{"formula": "orthorhombic ZrPdB", "sg": "Pnma", "xc": "r2SCAN meta-GGA", "magnetic moment per atom [Bohr magnetons per atom]": 0.0}
{"formula": "monoclinic Cu2Al2O5", "sg": "C2/m", "xc": "r2SCAN meta-GGA", "magnetic moment per atom [Bohr magnetons per atom]": 0.0}
{"formula": "monoclinic Mo2SiO6", "sg": "P2_1", "xc": "r2SCAN meta-GGA", "magnetic moment per atom [Bohr magnetons per atom]": 0.0}
{"formula": "LaCu3O6", "sg": "R-3m", "xc": "r2SCAN meta-GGA", "magnetic moment per atom [Bohr magnetons per atom]": 0.0}
{"formula": "monoclinic AgH2F3", "sg": "C2/c", "xc": "r2SCAN meta-GGA", "magnetic moment per atom [Bohr magnetons per atom]": 0.0}
{"formula": "CuNi4Se5", "sg": "Cmc21", "xc": "r²SCAN+rVV10", "magnetic moment per atom [Bohr magnetons per atom]": 0.0}
{"formula": "monoclinic NiFe3O5F", "sg": "C2", "xc": "r²SCAN+U", "magnetic moment per atom [Bohr magnetons per atom]": 0.0}
{"formula": "PtHfIrO6", "sg": "P312", "xc": "r2SCAN meta-GGA", "magnetic moment per atom [Bohr magnetons per atom]": 0.0}
{"formula": "orthorhombic LaIrO3", "sg": "Pnma", "xc": "HSE06 hybrid DFT", "magnetic moment per atom [Bohr magnetons per atom]": 0.0}
{"formula": "Ni2SnRuO6", "sg": "P21/m", "xc": "r²SCAN+U+rVV10", "remark": "the magnetic order is undecided", "magnetic moment per atom [Bohr magnetons per atom]": 0.0}
{"formula": "orthorhombic Mn3TiN3", "sg": "Pmmm", "xc": "r2SCAN meta-GGA", "magnetic moment per atom [Bohr magnetons per atom]": 0.0}
{"formula": "K2O", "sg": "Fd-3m", "xc": "r2SCAN meta-GGA", "magnetic moment per atom [Bohr magnetons per atom]": 0.0}
{"formula": "(CH3Cl)2(Cl2)", "sg": "P-1", "xc": "rev-vdW-DF2", "magnetic moment per atom [Bohr magnetons per atom]": 0.0}
{"formula": "monoclinic MgZrAs2Se6", "sg": "P2_1/c", "xc": "r²SCAN+rVV10", "magnetic moment per atom [Bohr magnetons per atom]": 0.0}
{"formula": "rhombohedral B2O3", "sg": "R3", "xc": "r²SCAN+rVV10", "magnetic moment per atom [Bohr magnetons per atom]": 0.0}
{"formula": "cubic Pd5As3", "sg": "I-43m", "xc": "r²SCAN+rVV10", "magnetic moment per atom [Bohr magnetons per atom]": 0.0}
{"formula": "monoclinic K3SrNb2Mo2O12", "sg": "C2/c", "xc": "r2SCAN meta-GGA", "magnetic moment per atom [Bohr magnetons per atom]": 0.0}
{"formula": "monoclinic MgCoPdO3", "sg": "C2/c", "xc": "r²SCAN+U", "magnetic moment per atom [Bohr magnetons per atom]": 0.0}
{"formula": "rhombohedral Ba3Sm2O6", "sg": "R-3c", "xc": "r²SCANh", "remark": "4f moments left out", "magnetic moment per atom [Bohr magnetons per atom]": 0.0}
{"formula": "orthorhombic Zr3Nb2Sn2Si", "sg": "Cmcm", "xc": "r2SCAN meta-GGA", "magnetic moment per atom [Bohr magnetons per atom]": 0.0}
{"formula": "Hf2Ni9Ge", "sg": "P4/mmm", "xc": "r2SCAN meta-GGA", "magnetic moment per atom [Bohr magnetons per atom]": 0.0}
{"formula": "trigonal WSe3", "sg": "P3", "xc": "r²SCAN+rVV10", "magnetic moment per atom [Bohr magnetons per atom]": 0.0}
{"formula": "SiAs2S5", "sg": "P2/c", "xc": "r²SCAN+rVV10", "magnetic moment per atom [Bohr magnetons per atom]": 0.0}
{"formula": "monoclinic Ag2PtMoTe6", "sg": "P2_1/m", "xc": "r²SCAN+rVV10", "magnetic moment per atom [Bohr magnetons per atom]": 0.0}